wurtzite aluminium nitride, vacancy–Sc defect pair (V(N)–Sc(Al)), charge -1, spin 1, about Cs symmetry, nucleus: N with 4 Al at 1.87 to 1.93 Å, 3.56 Å from the atom with the most spin, mean of 4 alike; DD-PBE0 on HSE06 geometries; ¹⁴N Fermi contact hyperfine constant: 11.3 MHz; nitrogen-14 anisotropic hyperfine parameter (A∥ − a)/2: 1.20 MHz; quadrupolar coupling constant CQ for nitrogen-14: -0.16 MHz; N↑ − N↓ in the atom's Voronoi cell: 0.056 electrons
wurtzite gallium mononitride (P6_3mc), Ir on the Ga site (Ir(Ga)), charge 0, spin 1, about Cs symmetry, nucleus: N with 3 Ga at 1.92 to 1.93 Å and 1 Ir at 2.13 Å, 2.13 Å from the atom with the most spin; DD-PBE0 on HSE06 geometries; ¹⁴N Fermi contact hyperfine constant: 16.5 MHz; nitrogen-14 anisotropic hyperfine parameter (A∥ − a)/2: 3.33 MHz; quadrupolar coupling constant CQ for nitrogen-14: 0.29 MHz; N↑ − N↓ in the atom's Voronoi cell: 0.196 electrons
beta-trisilicon tetranitride, P–Mg defect pair (P(Si)–Mg(Si)), charge 0, spin 1/2, about C1 symmetry, nucleus: N with 2 Si at 1.74 Å and 1 Mg at 2.00 Å, with the most spin; PBEsol on HSE06 geometries; ¹⁴N Fermi contact hyperfine constant: 13.6 MHz; nitrogen-14 anisotropic hyperfine parameter (A∥ − a)/2: 25.4 MHz; quadrupolar coupling constant CQ for nitrogen-14: 3.23 MHz; N↑ − N↓ in the atom's Voronoi cell: 0.531 electrons
cubic boron nitride, Si on the B site (Si(B)), charge 0, spin 1/2, about C3v symmetry, nucleus: N with 3 B at 1.58 Å and 1 Si at 1.69 Å, 1.69 Å from the atom with the most spin; PBEsol on HSE06 geometries (remark: this charge is never the stable one; the cell is far too small for this state); ¹⁴N Fermi contact hyperfine constant: 23.8 MHz; nitrogen-14 anisotropic hyperfine parameter (A∥ − a)/2: 0.05 MHz; quadrupolar coupling constant CQ for nitrogen-14: -0.65 MHz; N↑ − N↓ in the atom's Voronoi cell: 0.008 electrons